First-principles data

SrPt2Al2 (space group I4/mmm) was studied in r2SCAN, where its magnetization M equals 0.00 μB per atom.
Within r2SCAN, KNb3S6 (space group P6322, No. 182) is found to have a magnetization M of 0.07 μB per atom.
gamma-GeSe (space group P63mc) was studied in r2SCAN+rVV10, where its magnetization M equals 0.00 μB per atom.
Within r2SCAN, TlPb3SeS3 (space group Pm-3m, No. 221) is found to have a magnetization M of 0.00 μB per atom.
CsNaCuI3 (space group Cmcm, No. 63) was studied in r2SCAN+rVV10, where its magnetization M equals 0.00 μB per atom.
Within r2SCAN, Sc3GaO (space group Pm-3m) is found to have a magnetization M of 0.00 μB per atom.
Within r2SCAN, Ba3WO5Cl2 (space group Imm2, No. 44) is found to have a magnetization M of 0.00 μB per atom.
Th7In9 (space group I4/mmm) was studied in PBE, where its magnetization M equals 0.00 μB per atom.
Within r2SCAN+rVV10, Tl3InMo2O8 (space group P1, No. 1) is found to have a magnetization M of 0.00 μB per atom.
Within r2SCAN+rVV10, Na3NbSe4 (space group I-43m) is found to have a magnetization M of 0.00 μB per atom.
Within r2SCAN+rVV10, CsBi2ClF6 (space group P-3m1, No. 164) is found to have a magnetization M of 0.00 μB per atom.
Within r2SCAN+D4, AgI (space group Pc, No. 7) is found to have a magnetization M of 0.00 μB per atom.